DFT results

According to r²SCAN+rVV10, zinc and tungsten co-doped o-Hf0.5Zr0.5O2 (Pbcn), dopant contents 3.12% Zn and 3.12% W of cation sites (fully relaxed, single Hf15Zr15ZnWO64 SQS) (remark: not checked against measurements) has an energy relative to the polar o-phase (Pca2_1) of 67.0 meV per formula unit.